According to HSE06 on r2SCAN geometries, an O atom (bonded to 2 In and 1 Ga; 2.53 Å from the defect) at an O vacancy holding two H (charge +2; as one H on metal and a hydroxyl; the missing O was bonded to 2 Ga and 1 Zn; nearest metals Ga at 1.8 Å, Ga at 1.9 Å, Zn at 2.5 Å, Zn at 3.9 Å and Ga at 3.9 Å) in amorphous form of InGaZnO₄ (remark: such values missed their lab check; a learned potential made the glass) has a NQCC C_Q for ¹⁷O of 4.58 MHz.